DFT results

1. BaZn [Pm$\bar{3}$m, #221], on the lattice of BaCd: r²SCAN bulk resistivity at room temperature 36.7 μΩ cm
2. PtCu [P$\bar{6}$m2, #187]: GGA-PBEsol bulk resistivity at room temperature 4.2 μΩ cm